Calculated properties

We ran r2SCAN+rVV10 on PrTlS2 (R-3m) and found that its average volume per atom is 28.1 A^3/atom.

When calcium titanate (P63/mmc) is calculated with HSE06, the calculated minimum direct band gap is 3.49 eV. Experimentally, CaTiO3 (orthorhombic perovskite, Pnma) has a smallest direct gap of 3.5 eV (Gamma-Gamma, approximate).

We ran r²SCAN on GaCd2CuS4 (I-4) and found that its average volume per atom is 21.7 A^3/atom.

When CuAl3P2Se2 (P-4m2) is calculated with an optimally tuned hybrid with spin-orbit coupling, the calculated VBM–CBM gap is 2.19 eV.

When a (01-15) slab of Cu3IrMg2 (R-3m) is calculated with PBEsol, the vacuum work function is 4.29 eV.

We ran r2SCAN+U on a (1 0 -1) slab of MoScO2 (C2/c) and found that its anion-site hydrogen adsorption energy ΔE_ads is 0.49 eV.

We ran HSE06 on CdAg2GeSeS3 (Cm) and found that its formation energy per atom is -0.43 eV/atom.

When ScHo3O6 (Ia-3) (no spin) is calculated with r²SCAN, the density ρ is 7.59 g/cc.

When a (0 1 0) slab of TiNiTe2 (Pmna) (no spin) is calculated with r2SCAN+rVV10, the surface energy σ is 0.19 J m⁻².

When Cu4LaSr (Immm) is calculated with r²SCAN, the formation energy per atom is -0.10 eV/atom.

We ran r²SCAN on MgPd6Sn (P4/mmm) and found that its density ρ is 10.38 g/cc, its energy above the convex hull of competing phases is 5 meV atom⁻¹, its cohesive energy E_c is 4.18 eV/atom and its electronic density of states at the Fermi level N(E_F) is 0.73 per eV per atom.

We ran r2SCANh on TlGa31O48 (P1) and found that its average volume per atom is 9.4 A^3/atom.

When Ga2Fe3 (R-3m) is calculated with r²SCAN, the average volume per atom is 13.7 A^3/atom.

When Y15Ag16SbSe32 (P1) is calculated with PBEsol, the compression modulus is 58 GPa.

When MgHf2Ni9 (P4/mmm) is calculated with r²SCAN, the compression modulus is 180 GPa.

We ran G0W0@r2SCAN, before the exciton on BaSr3Ti4O12 (I4mm) and found that its calculated E_g (G0W0, no excitonic correction) is 3.68 eV.

We ran r²SCAN on Au5Sr (P6/mmm) and found that its modulus of rigidity is 26 GPa and its Young's modulus of elasticity is 71 GPa.

When a neutral Ir vacancy in Nd5Ir3 (P4/ncc) (Ir-rich) is calculated with r²SCAN, the formation energy is 1.81 eV.

When the neutral Te vacancy (V_Te) in BeZn3Te4 (P-43m) (Te-rich) is calculated with r2SCAN+rVV10, the formation energy is 3.44 eV.

When CaLaMgTaO6 (P21) is calculated with HSE06, the calculated VBM–CBM gap is 6.02 eV.

We ran r²SCAN on a (0001) slab of IrSr2Si (R3m) and found that its surface energy σ is 0.34 J m⁻².

When Ti7Zn16PbO32 (C2) is calculated with r2SCANh, the net spin moment is 0.00 Bohr magnetons per atom.

When a (2 1 0) slab of magnesium tetraboride (Pnma) is calculated with band alignment in G0W0 (on r2SCAN's bands) (remark: about 1.6 eV less on a face of like energy), the ionization energy (G0W0) is 4.31 eV and the E_vac − E_CBM (G_0W_0) is 3.52 eV.

We ran r²SCAN on a (11-21) slab of ordered Hf0.25Zr0.75 (P63/mmc) and found that its ΔE_ads of undissociated H2O at the r²SCAN level is -1.08 eV.